When CH3CH* dissociation into CH3* and CH* on the Al/Ru-terminated RuAl(110) surface is calculated with r2SCAN+rVV10//rev-vdW-DF2 (remark: the same calculation in rev-vdW-DF2 missed its lab check; the slab's lower magnetic state isn't used), the E_a from the adsorbed reactant is 1.06 eV.
When the loss of one H atom from adsorbed SiH2OH to the Ru(10-11) surface, leaving SiHOH* and H* is calculated with optB88-vdW//rev-vdW-DF2 (remark: the same calculation in rev-vdW-DF2 missed its lab check), the E_a from the adsorbed reactant is 0.01 eV.